Nb2Ta2CN (space group Imm2) was studied in PBEsol, where its volume equals 14 Å³ per atom. SnGe5 (space group Imm2) (+4.5% biaxial strain in the (010) plane) was studied in PBEsol, where its volume equals 26 Å³ per atom.